We ran transition-state theory on HSE06-D3(BJ)//r2SCAN+rVV10 on MoF6 adsorbed on a full inhibitor layer of bis(dimethylamino)dimethylsilane (bound by SiMe2(NMe2)2 + H* → SiC4H12N* + C2H7N; 2.1 per nm²) on amorphous SiO2 surface bearing 4.1 OH groups per nm² (10 Pa gas pressure, 1.45 nm² cell) (remark: not checked against measurements; its electronic state is in doubt; one patch of a glass that a learned potential made; the slab has a lower form; with estimated vibrations) and found that its log10 θeq of the intact molecule at 400 °C, neglecting reactions is -8.5.